Calculated properties

Compound	Space group	System	Functional	Remark	Average electron effective mass [m0]
matlockite-type BaFI	-	-2.25% axial strain in the [110] direction	PBE+D3(BJ)	doubtful: it relaxed to a cell whose proportions differ from the given one's by over 8%	0.45
SnGeSi2O8	Pm	-0.75% biaxial strain in the (001) plane	r²SCAN+D3(BJ)-ATM	-	0.38
KMgYN2	P-4m2	at 3 GPa	DFT (PBEsol)	-	0.33
trigonal TiSiC2	P3m1	-2.4% axial strain in the [11-20] direction	DFT-LDA	-	1.00
Mg2C	Fm-3m	-3.6% uniaxial strain along [001], other dimensions held	DFT (PBEsol)	-	0.26
tetragonal Zr3TiO8	I-42m	-	DFT (PBEsol)	doubtful	1.46
tetragonal Ba2ZrTiO6	P4/mmm	shear strain of +0.75% between the [001] and [100] directions	DFT (PBEsol)	-	0.59
monoclinic Mg4Te3S	Cm	-	DFT (r2SCAN)	-	0.29